Computed values

r2SCAN gives Pd3Pt4In in I4/mmm, tetragonal a CIE L* of 87, a CIELAB a* of 1, a b* of 4 and a C* of 4. r2SCAN predicts that SrMg6Cu6 in Immm, orthorhombic has a CIE L* of 91, a CIELAB a* of -1, a b* of 14 and a C* of 14. r2SCAN predicts that Sr2Mg3Zn4Al in P-4m2 has a CIE L* of 82, a CIELAB a* of 8, a b* of 4 and a C* of 9. r2SCAN gives Y6Ru5Cu in Cmmm, orthorhombic a CIE L* of 74, a CIELAB a* of 2, a b* of 8 and a C* of 8.